Computed values

PBEsol ΔSCF on r2SCAN+rVV10 geometries predicts that a C atom (in C8H21HfO4; bonded to 3 H and C; C-C 1.51 Å; one of 2 alike) of reacted Hf(OEt)4 (turned into C8H21HfO4 (with H from the slab, on O)) on hydroxylated α-cristobalite SiO2(101) (single silanols, 4.9 OH/nm²) (areal coverage of 0.61 per square nanometer) (remark: its lab check passed, but had no case like this; other products may be lower) has a core-level C 1s binding energy (from the vacuum level of the adsorbate-free surface, calibrated to one measured line) of 290.37 eV.